formula & case & method & avg. d(Mg–O_phosphoryl) [Å] & ⟨r(Mg–OH2)⟩ [Å] & count of donated hydrogen bonds to outer-sphere water & number of hydrogen bonds accepted from outer-sphere water molecules \\
\hline
aqueous [Mg(C2H7O7P2)(H2O)4]⁺ & octahedral, singlet, ligand bound by 2 phosphoryl O, protonated at alcohol O and phosphoryl O ×3; ligand, in any protonation state: 1-hydroxyethane-1,1-diphosphonate & B3LYP-D4/C-PCM with 12 explicit outer waters & 2.045 & 2.125 & 9 & 7 \\